First-principles data

When C14H30Cl2N4O8 (P1, No. 1) (at 4 GPa) is calculated with PBEsol+D3(BJ), the calculated smallest direct gap is 4.893 eV.

We ran HSEsol on SrAgSb (P-6m2, No. 187) (on the lattice of BaAgSb) and found that its calculated smallest direct gap is 0.462 eV.

We ran r²SCAN on CdBH5 (C2/c, No. 15) (-0.5% biaxial strain in the (001) plane) and found that its calculated smallest direct gap is 2.876 eV.

We ran GW (G₀W₀@HSE06) on AlBiSe (Pnma, No. 62) (on the lattice of AlBiTe) and found that its calculated smallest direct gap is 1.992 eV and its median energy of the optical transitions is 4.591 eV.

We ran HSE06+D3 on silicon(IV) selenide (SiSe2) (P-3m1, No. 164) (-2% uniaxial strain along [11-20]) and found that its calculated smallest direct gap is 1.903 eV, its energy relative to the unstrained cell is 4.589 meV/atom and its uniaxial stress, positive in tension is -3.520 GPa.

We ran RS-DDH on Ba2ZnWO6 (Fm-3m) and found that its calculated smallest direct gap is 4.887 eV.

When NaScTe2 (R-3m, No. 166) is calculated with HSE06, the calculated smallest direct gap is 2.173 eV and the median energy of the optical transitions is 4.644 eV.

When BaSrLaTaO6 (Cm, No. 8) is calculated with evGW0@r2SCAN, the calculated smallest direct gap is 5.772 eV and the median energy of the optical transitions is 10.27 eV.